Simulation summary

At the r2SCAN+rVV10 level, the reaction 1/2 Br2(g) → Br(surface) on molybdenum (100) surface, bare before adsorption, with 10.1 × 10¹⁴ Br atoms/cm² adsorbed (0.79 nm^2 surface supercell) (remark: this method missed its lab check; r2SCAN+rVV10's magnetism here may be an artefact) shows an integral reaction energy at this coverage, averaged from zero coverage of -2.65 eV and an incremental reaction energy, averaged from 7.6 per nm² up to this coverage of -1.48 eV. According to rev-vdW-DF2//r2SCAN+rVV10, the reaction 1/2 F2(g) → F(surface) on rhodium (111) surface, bare before adsorption, with 8.0 × 10¹⁴ F atoms/cm² adsorbed (0.75 nm^2 surface supercell) (remark: r2SCAN+rVV10 missed its lab check; r2SCAN+rVV10's magnetism here may be an artefact) has an integral reaction energy at this coverage, averaged from zero coverage of -2.47 eV and an incremental reaction energy, averaged from 5.4 per nm² up to this coverage of -2.34 eV. According to rev-vdW-DF2//r2SCAN+rVV10, the reaction H(g) → H(surface) on rutile SnO2(110) with 6.2 H/nm² adsorbed on the clean surface (1.29 nm^2 surface supercell) (remark: not checked against measurements; a rebuilt layer, which a real surface needn't reach; electrons probably enter the slab's conduction band, so it's sensitive to the cell and method; sensitive to the slab's thickness) has an integral reaction energy at this coverage, averaged from zero coverage of -3.24 eV. According to RPBE//r2SCAN+rVV10, the reaction H(surface) + HCl(g) → Cl(surface) + H2(g) on H-terminated Ge(100)-(2×1), one H per dimer atom, after substituting Cl for 3.1 H per nm² (1.28 nm^2 surface supercell) (remark: r2SCAN+rVV10 missed its lab check on metals) has an integral reaction energy at this coverage, averaged from zero coverage of -0.53 eV and an incremental reaction energy, averaged from 1.6 per nm² up to this coverage of -0.48 eV. At the RPBE//r2SCAN+rVV10 level, the reaction H2O(g) → O(surface) + H2(g) on tantalum (110) surface, bare before adsorption, with 3.3 × 10¹⁴ O atoms/cm² adsorbed (0.92 nm^2 surface supercell) (remark: r2SCAN+rVV10 missed its lab check) shows an integral reaction energy at this coverage, averaged from zero coverage of -2.29 eV. At the RPBE//r2SCAN+rVV10 level, the reaction 1/2 Cl2(g) → Cl(surface) on initially clean GaN(10-10) after adsorption of 12.2 Cl atoms per nm² (0.99 nm^2 surface supercell) (remark: not checked against measurements; a rebuilt layer, which a real surface needn't reach) shows an integral reaction energy at this coverage, averaged from zero coverage of -0.99 eV and an incremental reaction energy, averaged from 8.1 per nm² up to this coverage of -0.56 eV. According to rev-vdW-DF2//r2SCAN+rVV10, the reaction O(surface) + 2 HF(g) → 2 F(surface) + H2O(g) on initially bare α-Al2O3(1-102), after replacing 6.6 O per nm² by 2 F each (1.22 nm² cell) (remark: not checked against measurements; a rebuilt layer, which a real surface needn't reach) has an integral reaction energy at this coverage, averaged from zero coverage of -2.02 eV and an incremental reaction energy, averaged from 4.1 per nm² up to this coverage of -1.93 eV. According to r2SCAN+rVV10, the reaction HCl(g) → HCl(surface, split or whole) on restructured amorphous InGaZnO4 surface bearing OH groups following uptake of 6.9 HCl per nm² (1.16 nm^2 surface supercell) (remark: not checked against measurements; a rebuilt layer, which a real surface needn't reach; one patch of a glass that a learned potential made) has an integral reaction energy at this coverage, averaged from zero coverage of -1.48 eV and an incremental reaction energy, averaged from 5.2 per nm² up to this coverage of -1.12 eV. According to rev-vdW-DF2//r2SCAN+rVV10, the reaction 1/2 O2(g) → O(surface) on silver (111) surface, bare before adsorption, with 20.8 × 10¹⁴ O atoms/cm² adsorbed (0.86 nm^2 surface supercell) (remark: r2SCAN+rVV10 missed its lab check; a rebuilt layer, which a real surface needn't reach; the slab may be too thin) has an integral reaction energy at this coverage, averaged from zero coverage of -0.38 eV and an incremental reaction energy, averaged from 13.9 per nm² up to this coverage of -0.31 eV. At the r2SCAN+rVV10 level, the reaction HBr(g) → HBr(surface, split or whole) on initially clean amorphous HfO2 after adsorption of 5.0 HBr/nm² (1.20 nm^2 surface supercell) (remark: not checked against measurements; a rebuilt layer, which a real surface needn't reach; one patch of a glass that a learned potential made) shows an integral reaction energy at this coverage, averaged from zero coverage of -1.75 eV and an incremental reaction energy, averaged from 2.5 per nm² up to this coverage of -1.33 eV. According to HSE06//r2SCAN+rVV10, the reaction HF(g) → HF(surface, split or whole) on rearranged fluorinated h-La2O3(0001) (with F) plus 6.7 nm⁻² of adsorbed HF (1.20 nm^2 surface supercell) (remark: not checked against measurements; a rebuilt layer, which a real surface needn't reach) has an integral reaction energy at this coverage, averaged from zero coverage of -1.48 eV and an incremental reaction energy, averaged from 5.0 per nm² up to this coverage of -1.48 eV. According to rev-vdW-DF2//r2SCAN+rVV10, the reaction O(surface) + H2S(g) → S(surface) + H2O(g) on initially bare (100) surface of MgO after O→S exchange of 8.5 per nm² (1.41 nm^2 surface supercell) (remark: not checked against measurements; a rebuilt layer, which a real surface needn't reach) has an integral reaction energy at this coverage, averaged from zero coverage of 0.82 eV and an incremental reaction energy, averaged from 5.7 per nm² up to this coverage of 0.95 eV.